HISS predicts that Co4AgAl5 [P4/mmm] has a DOS near E_F (about ±0.2 eV) of 0.252 states/eV per atom.
DFT-r2SCAN predicts that the (110) facet of Mn2FeAl3 [P4/mmm] (slab thickness = 4.0 Å) has a DOS near E_F (about ±0.2 eV) of 0.707 states/eV per atom, a spin polarisation in the vicinity of the Fermi level of -45.39 % and a maximum site-projected spin moment of 3.452 μ_B.